First-principles data

MS-PBEl predicts that a sheet of WReS3Se [Cm] (3 layers) has a density of states within about 0.2 eV of the Fermi level of 0.466 states/eV per atom.

HSE06 gives the (110) face of AgCu<sub>5</sub> [P4/mmm] (t<sub>film</sub> = 7.5 Å) (remark: doubtful) a density of states within about 0.2 eV of the Fermi level of 0.254 states/eV per atom.

BEEF-vdW gives ZrTiSi [P4/nmm] a density of states within about 0.2 eV of the Fermi level of 0.886 states/eV per atom.

optB86b-vdW gives a (100) film of Ru4Ni3 (about 8 Å thick ({221} on the underlying cubic axes), with Ir for the outermost Ru) a density of states within about 0.2 eV of the Fermi level of 1.442 states/eV per atom.

HISS predicts that the (110) surface of TiNb2Mo [Fm-3m] (4.5 Å film) has a density of states within about 0.2 eV of the Fermi level of 1.054 states/eV per atom.

r2SCAN gives RuCo2Ag [P3m1] a density of states within about 0.2 eV of the Fermi level of 0.764 states/eV per atom, a mean Fermi velocity of 3.590 10⁵ m/s, a spin polarisation near the Fermi level of -26.73 % and a largest spin moment on one atom of 1.995 μB.

r2SCAN gives a (001)-cut slab of LaAu (ca. 9 Å thick, outermost gold exchanged for silver) a density of states within about 0.2 eV of the Fermi level of 1.047 states/eV per atom.

r2SCAN predicts that the (110) face of Fe<sub>3</sub>Ni<sub>8</sub> [C2/m] (t<sub>film</sub> = 9.5 Å) has a density of states within about 0.2 eV of the Fermi level of 0.818 states/eV per atom, a spin polarisation near the Fermi level of -68.37 % and a largest spin moment on one atom of 3.221 μB.